Simulation summary

Ag_6 cluster on the bare buckled-dimer Ge(100) surface in its p(2×2) cell, lowest-energy structure found, unreacted with the surface; r2SCAN+rVV10 (remark: this method missed its lab check); E_f/atom, referenced to the bulk metal: 0.45 eV; per-atom atomisation energy of the adsorbed cluster into gas-phase atoms, leaving the clean slab: 2.72 eV; E_frag (4 + 2 atoms, fragments adsorbed): 0.44 eV; E_frag (3 + 3 atoms, fragments adsorbed): 0.75 eV
3-atom Pd cluster on CH3-covered Si(111) with full coverage of one CH3 on each top-layer Si atom, lowest-energy structure found, unreacted with the surface; PBEsol (remark: the same calculation in r2SCAN+rVV10 missed its lab check; rests on an intact structure that is metastable against reacting with the surface); E_f/atom, referenced to the bulk metal: 2.25 eV; per-atom atomisation energy of the adsorbed cluster into gas-phase atoms, leaving the clean slab: 2.19 eV
ruthenium cluster (n = 5) on a bare monoclinic-phase HfO2(-111) substrate, lowest-energy structure found, unreacted with the surface; r2SCAN+rVV10 (remark: this method missed its lab check); E_f/atom, referenced to the bulk metal: 2.43 eV; per-atom atomisation energy of the adsorbed cluster into gas-phase atoms, leaving the clean slab: 4.24 eV; E_frag (3 + 2 atoms, fragments adsorbed): 3.21 eV
5-atom cobalt cluster on the (110) surface of tantalum, lowest-energy structure found, unreacted with the surface; r2SCAN+rVV10 (remark: this method missed its lab check; its magnetic state differs between methods; the reference is hcp Co, though this method puts fcc lower); E_f/atom, referenced to the bulk metal: 0.18 eV
Pd 6-atom cluster on the bare (001) face of tetragonal W2N (β-Mo2N-type), lowest-energy structure found, unreacted with the surface; RPBE (remark: the same calculation in r2SCAN+rVV10 missed its lab check; this method wrongly makes the bulk metal magnetic; the surface is metastable, as it has a lower form; the flat form isn't level); E_f/atom, referenced to the bulk metal: -0.36 eV
4-atom palladium cluster on the (111) surface of copper, lowest-energy structure found, unreacted with the surface; r2SCAN+rVV10 (remark: this method missed its lab check; a larger cell may hold a lower, longer shape; this method wrongly makes the bulk metal magnetic); E_f/atom, referenced to the bulk metal: 0.51 eV
2-atom ruthenium cluster on an unsupported MoS2 monolayer with one out of 16 upper-layer S atoms missing, lowest-energy structure found, unreacted with the surface; PBEsol (remark: the same calculation in r2SCAN+rVV10 missed its lab check; a cluster changed between flat and heaped in this method; the heaped form may be barely stable, or a saddle); E_f/atom, referenced to the bulk metal: 2.40 eV; per-atom atomisation energy of the adsorbed cluster into gas-phase atoms, leaving the clean slab: 5.37 eV
a 4-atom Rh cluster on β-Si3N4(10-10) with 4.5 NH2 and 4.5 NH per nm², lowest form found, unreacted with the surface; r2SCAN+rVV10 (remark: this method missed its lab check; may include a change of the surface itself; an atom lies within the surface); E_f/atom, referenced to the bulk metal: 2.50 eV; per-atom atomisation energy of the adsorbed cluster into gas-phase atoms, leaving the clean slab: 3.29 eV; E_frag (2 + 2 atoms, fragments adsorbed): 3.55 eV
5-atom platinum cluster on the (0001) surface of titanium, lowest-energy structure found, unreacted with the surface; PBEsol (remark: the same calculation in r2SCAN+rVV10 missed its lab check; the program warned about an electronic state; the slab's magnetism may be an artefact); E_f/atom, referenced to the bulk metal: -1.45 eV; per-atom atomisation energy of the adsorbed cluster into gas-phase atoms, leaving the clean slab: 7.86 eV; E_frag (3 + 2 atoms, fragments adsorbed): 0.06 eV
Au3 adsorbed on single-layer 1T-HfS2, lowest-energy structure found, unreacted with the surface; rev-vdW-DF2 (remark: the same calculation in r2SCAN+rVV10 missed its lab check); E_f/atom, referenced to the bulk metal: 1.31 eV; per-atom atomisation energy of the adsorbed cluster into gas-phase atoms, leaving the clean slab: 2.06 eV
tungsten cluster (n = 5) on a monolayer MoSe2 support, lowest-energy structure found, unreacted with the surface; PBEsol (remark: the same calculation in r2SCAN+rVV10 missed its lab check); E_f/atom, referenced to the bulk metal: 3.60 eV; per-atom atomisation energy of the adsorbed cluster into gas-phase atoms, leaving the clean slab: 5.55 eV
Ir_4 on α-cristobalite SiO2(101) with 4.9 F/nm², lowest-energy structure found, unreacted with the surface; PBEsol (remark: the same calculation in r2SCAN+rVV10 missed its lab check; rests on an intact structure that is metastable against reacting with the surface); E_f/atom, referenced to the bulk metal: 4.05 eV; per-atom atomisation energy of the adsorbed cluster into gas-phase atoms, leaving the clean slab: 4.33 eV; E_frag (2 + 2 atoms, fragments adsorbed): 5.19 eV
Ru_2/hydroxylated α-Al2O3(0001) with 15.3 μ-OH per nm², lowest-energy structure found, unreacted with the surface; r2SCAN+rVV10 (remark: this method missed its lab check); E_f/atom, referenced to the bulk metal: 4.37 eV; per-atom atomisation energy of the adsorbed cluster into gas-phase atoms, leaving the clean slab: 2.31 eV
a 6-atom Co cluster on TiN(111), with a full layer of O in the places of the next N, lowest form found, unreacted with the surface; r2SCAN+rVV10 (remark: this method missed its lab check; an idealized termination; the reference is hcp Co, though this method puts fcc lower); E_f/atom, referenced to the bulk metal: 1.74 eV
a 6-atom Pd cluster on Ru(0001), lowest form found, unreacted with the surface; RPBE (remark: the same calculation in r2SCAN+rVV10 missed its lab check; a larger cell may hold a lower, longer shape; this method wrongly makes the bulk metal magnetic); E_f/atom, referenced to the bulk metal: -0.20 eV
a 4-atom W cluster on monolayer 1T-PtSe2, lowest form found, unreacted with the surface; rev-vdW-DF2 (remark: the same calculation in r2SCAN+rVV10 missed its lab check; rests on an intact structure that is metastable against reacting with the surface); E_f/atom, referenced to the bulk metal: 3.36 eV; per-atom atomisation energy of the adsorbed cluster into gas-phase atoms, leaving the clean slab: 5.37 eV; E_frag (2 + 2 atoms, fragments adsorbed): 5.33 eV
4-atom cobalt nucleus on the clean distorted cubic TaN(100) surface, lowest-energy structure found, unreacted with the surface; r2SCAN+rVV10 (remark: this method missed its lab check; the slab's magnetism may be an artefact; a soft, vacancy-free slab, unlike the real crystal; the flat form isn't level; the reference is hcp Co, though this method puts fcc lower); E_f/atom, referenced to the bulk metal: 1.36 eV
tungsten cluster (n = 4) on a monolayer WSe2 support, lowest-energy structure found, unreacted with the surface; PBEsol (remark: the same calculation in r2SCAN+rVV10 missed its lab check); E_f/atom, referenced to the bulk metal: 3.98 eV; per-atom atomisation energy of the adsorbed cluster into gas-phase atoms, leaving the clean slab: 5.16 eV
cluster of 6 ruthenium atoms on a bare (10-10)-oriented wurtzite ZnO substrate, lowest-energy structure found, unreacted with the surface; rev-vdW-DF2 (remark: the same calculation in r2SCAN+rVV10 missed its lab check); E_f/atom, referenced to the bulk metal: 2.17 eV; per-atom atomisation energy of the adsorbed cluster into gas-phase atoms, leaving the clean slab: 4.99 eV; E_frag (3 + 3 atoms, fragments adsorbed): 5.03 eV
Co3 cluster adsorbed on clean ZrN(100), lowest-energy structure found, unreacted with the surface; r2SCAN+rVV10 (remark: this method missed its lab check; its magnetic state differs between methods; the reference is hcp Co, though this method puts fcc lower); E_f/atom, referenced to the bulk metal: 1.47 eV
Ru4 cluster adsorbed on clean IrO2(110), lowest-energy structure found, unreacted with the surface; PBEsol (remark: the same calculation in r2SCAN+rVV10 missed its lab check; the thin slab distorts); E_f/atom, referenced to the bulk metal: 1.56 eV; per-atom atomisation energy of the adsorbed cluster into gas-phase atoms, leaving the clean slab: 6.20 eV; E_frag (2 + 2 atoms, fragments adsorbed): 1.99 eV
Mo5 cluster adsorbed on clean RuO2(110), lowest-energy structure found, unreacted with the surface; PBEsol (remark: the same calculation in r2SCAN+rVV10 missed its lab check; a larger cell may hold a lower, longer shape; rests on an intact structure that is metastable against reacting with the surface; the slab's magnetism may be an artefact); E_f/atom, referenced to the bulk metal: 0.76 eV; per-atom atomisation energy of the adsorbed cluster into gas-phase atoms, leaving the clean slab: 6.36 eV
a 4-atom Ru cluster on Pt(111), lowest form found, unreacted with the surface; r2SCAN+rVV10 (remark: this method missed its lab check; the program warned about an electronic state); E_f/atom, referenced to the bulk metal: 1.44 eV; per-atom atomisation energy of the adsorbed cluster into gas-phase atoms, leaving the clean slab: 5.23 eV; E_frag (2 + 2 atoms, fragments adsorbed): 1.21 eV
tungsten cluster (n = 3) on a monolayer MoTe2 support, lowest-energy structure found, unreacted with the surface; rev-vdW-DF2 (remark: the same calculation in r2SCAN+rVV10 missed its lab check; the flat form isn't level); E_f/atom, referenced to the bulk metal: 4.28 eV; per-atom atomisation energy of the adsorbed cluster into gas-phase atoms, leaving the clean slab: 4.45 eV
a 3-atom Cu cluster on bare InP(110), lowest form found, unreacted with the surface; r2SCAN+rVV10 (remark: this method missed its lab check; may include a change of the surface itself; an atom lies within the surface; rests on an intact structure that is metastable against reacting with the surface; the flat form isn't level); E_f/atom, referenced to the bulk metal: 0.97 eV; per-atom atomisation energy of the adsorbed cluster into gas-phase atoms, leaving the clean slab: 3.16 eV
Co_6 adsorbed on a 2D h-BN monolayer, lowest-energy structure found, unreacted with the surface; r2SCAN+rVV10 (remark: this method missed its lab check; the reference is hcp Co, though this method puts fcc lower); E_f/atom, referenced to the bulk metal: 2.29 eV